DFT results

K$_4$InBr$_4$Cl in I4/m, no. 87
functional: HSE06 hybrid DFT
ΔE$_f$: -1.71 eV atom⁻¹

GaAlNAs in Pmn2$_1$, no. 31
functional: PET-MAD-S 1.6 (machine-learned potential)
ΔE$_f$: -0.64 eV atom⁻¹

PbSn2Te3 in Immm
functional: N12
remark: doubtful: it includes the strain energy of another functional's geometry
ΔE$_f$: -0.28 eV atom⁻¹

LiGaPb$_2$O$_6$ in P-31m, no. 162
functional: r2SCAN meta-GGA
ΔE$_f$: -1.29 eV atom⁻¹

Zr$_2$TiGa$_2$ in P4/mbm, no. 127
functional: HSE06 hybrid DFT
remark: doubtful: it includes the strain energy of another functional's geometry
ΔE$_f$: -0.63 eV atom⁻¹

W$_4$Pt$_5$Cu in P4/mmm, no. 123
functional: DFT-LDA
remark: doubtful: it includes the strain energy of another functional's geometry
ΔE$_f$: -0.22 eV atom⁻¹

SrCuGa$_2$Al in I-4m2, no. 119
functional: DFT (PBEsol)
ΔE$_f$: -0.37 eV atom⁻¹

HgZnSTe in P-4m2
functional: r2SCAN meta-GGA
ΔE$_f$: -0.42 eV atom⁻¹